DFT results

Q: What does rev-vdW-DF2 give for the band of the antisymmetric deformation of CH3 bonded to Al (8 modes per cell) at the reacting site after the step O-SiMe3* + Al2Me6 → O-Al2Me5* + SiMe4 (earlier: SiMe3(NMe2) binds at O-H and loses NMe2 as HNMe2) on α-cristobalite SiO2(101) with a single-silanol density of 4.9 nm⁻² (slab model with a cell area of 1.6 nm²) (remark: not checked against measurements; the product may have lower forms)?
A: The out-of-plane IR intensity per cell is 6.8 km/mol.